Computed values

Mo2NiRh(110) surface (Pmmm) (6.6 Å film) was studied in DFT (r2SCAN), where its density of states within about 0.2 eV of the Fermi level equals 1.097 states/eV per atom.

PtS2Se2Ta (Cm) was studied in DFT (r2SCAN), where its density of states within about 0.2 eV of the Fermi level equals 0.555 states/eV per atom.

Ni4Pt(110) surface (I4/m) (8.0 Å film) was studied in DFT (r2SCAN), where its density of states within about 0.2 eV of the Fermi level equals 1.159 states/eV per atom, its spin polarisation near the Fermi level equals -70.15 % and its largest spin moment on one atom equals 1.034 μB.

Ge2In3Mg3Ni(10-10) surface (P-62m) (18.8 Å film) was studied in DFT (LDA), where its density of states within about 0.2 eV of the Fermi level equals 0.328 states/eV per atom.

PdSn4 (P4/nbm) was studied in hybrid DFT (HSE06), where its density of states within about 0.2 eV of the Fermi level equals 0.406 states/eV per atom.

Within r2SCAN+rVV10, Ni2PdSc3(110) surface (P4/mmm) (9.0 Å film) is found to have a density of states within about 0.2 eV of the Fermi level of 0.605 states/eV per atom.

Within HISS, the (001) surface of YZr4N4 (I4/m) (6.8 Å film) is found to have a density of states within about 0.2 eV of the Fermi level of 0.237 states/eV per atom.

BaAu2GaAl (P4/nmm) was studied in hybrid DFT (HSE06), where its density of states within about 0.2 eV of the Fermi level equals 0.492 states/eV per atom.